DFT results

formula, symmetry, functional, cohesive energy by AFQMC per volume [eV/Å³]
BeCN2, Cmc21, derived from r2SCAN and from AFQMC on cohesion (with the RPA's size correction), 0.762
MoBeN2, R3m, derived from r2SCAN and from AFQMC on cohesion (with the RPA's size correction), 0.665
Be2SiON2, I-4m2, derived from r2SCAN and from AFQMC on cohesion (with the RPA's size correction), 0.76
LiPN2, P41212, derived from r2SCAN and from AFQMC on cohesion (with the RPA's size correction), 0.493